Simulation summary

At the GGA-PBE level, SnCSi10 (space group Cm) shows a bulk modulus B_0 of 88 GPa.